Q: What does HSE give for LiAg3Cl4 [I-42m]?
A: The directionally averaged hole effective mass (harmonic mean) is 1.284 m0 and the optical transition energy (median) is 10.31 eV.

Task: estimate the vdW-DF-cx result for the AgGe₂As₃(010) surface [Cc] (12.2 Å thick).
Answer: CBM depth below vacuum 4.57 eV

Task: estimate the GGA-PBEsol result for Ni substituting for As in Sr5BiAs2 [Fmmm] (1 in 8).
Answer: near-Fermi-level density of states (DOS, window half-width ≈ 0.4 eV) 0.320 states/eV per atom, spin polarization near the Fermi level 3.68 %, total magnetization of the cell 0.736 μ_B and max. atomic spin moment ms 0.065 μ_B

Q: What does MS-PBEl give for LaSc₂Ni [P4/mmm]?
A: The near-Fermi-level density of states (DOS, window half-width ≈ 0.4 eV) is 1.087 states/eV per atom.

Q: What does GGA-PBEsol give for the L12 VCo₃(311) surface (5.2 Å thick) (remark: doubtful)?
A: The work function φ is 4.48 eV.

Q: What does r²SCAN+D3(BJ)-ATM give for Ir₆Cu₆Al₁₁Ga [P1] (intermediate pair configuration)?
A: The near-Fermi-level density of states (DOS, window half-width ≈ 0.4 eV) is 0.086 states/eV per atom.

Task: estimate the MACE-MPA-0 (machine-learned potential) result for the Cu₅In(101̄0) surface [P6̄2m] (11.9 Å thick).
Answer: γ_surf 1.38 J m-2

Q: What does GGA-PBEsol give for neutral Al_Fe in TbFe₄Al₈ [I4/mmm] (26-atom simulation cell)?
A: The near-Fermi-level density of states (DOS, window half-width ≈ 0.4 eV) is 0.998 states/eV per atom, the spin polarization near the Fermi level is -57.67 %, the total magnetization of the cell is 19.89 μ_B and the max. atomic spin moment ms is 5.916 μ_B.